Computed values

## the reaction CH2CHC(O)CHCCHC* + O* → CHCHC(O)CHCCHC* + OH* on Ru(0001)
rev-vdW-DF2 results
remark: not checked against measurements
reaction energy (each species adsorbed separately): 0.47 eV